Computed values

With ωB97M-V/SMD//B3LYP-D4, we obtain for the aqueous wet-etch step in which water, with help from NH₃, breaks the Si-O bond of the low-k OSG model Si(CH₃)₂(OH)-OSiH₃ (3 further explicit waters, etchant at 1 mol/L, associative path) (remark: this method missed its lab check) a gas-phase electronic part of the Gibbs energy barrier at 25 °C of 9.1 kJ/mol, a continuum solvation part of the Gibbs energy barrier at 25 °C of -0.9 kJ/mol, a zero-point part of the Gibbs energy barrier at 25 °C of 15.7 kJ/mol, a thermal enthalpy part of the Gibbs energy barrier at 25 °C of -5.2 kJ/mol and an entropic (-TΔS) part of the Gibbs energy barrier at 25 °C of 65.2 kJ/mol. Calculations on the complex formed by Hf on the Al site and H in an interstitial position in θ-Al₂O₃ (charge -1, Cs symmetry, local vibrational mode: the highest of 3) with RPBE at r2SCAN's lattice yield a harmonic wavenumber (100-site cell, one k-point) of 1700 cm-1. With transition-state theory on HSE06-D3(BJ)//r2SCAN+rVV10, we obtain for the etch step (*O)Si(OH)3 + H2O(g) + H2O(g) → *OH + H2O(g) + Si(OH)4(g) (H2O breaking the last Si-O back bond, with a second H2O as the proton's relay; once the site has reacted with 2 H2O) on amorphous Si₂N₂O with NH₂, OH and NH surface densities of 1.7, 3.4 and 3.4 nm⁻², respectively (at the Si that starts bonded to O at 1.62, O at 1.62, O at 1.63 and O at 1.63 Å, whose 1.62 Å bond breaks, 1.18 nm² cell) (remark: r2SCAN+rVV10 missed its lab check on barriers; a higher saddle may lie on the way; its edge-sharing tetrahedra may be unusually reactive; one patch of a glass that a learned potential made; one site of one small amorphous model; the products lie above the transition state; the surface is metastable, as it has a lower form) a log10 of the rate constant of crossing the barrier in s⁻¹ (from the adsorbed state, 25 °C) of -6.5, a log10 of the rate constant of crossing the barrier in s⁻¹ (from the adsorbed state, 250 °C) of 0.7 and a log10 of the rate constant of crossing the barrier in s⁻¹ (from the adsorbed state, 600 °C) of 4.5. Calculations on a Si vacancy near the HfO₂/Si(001) interface (0.3 Å into the Si from interface 2, the lower (001) face of Si against HfO2, at a site bonded to 2 O + 2 Si) with TASK (remark: one site in one model; the defect moves or rebonds away from this site; includes a wider rearrangement of the stack; the same calculation in HSE06 missed its lab check) yield an effective correlation energy U (charge +1) of -2.62 eV and an effective correlation energy U (charge 0) of 2.34 eV.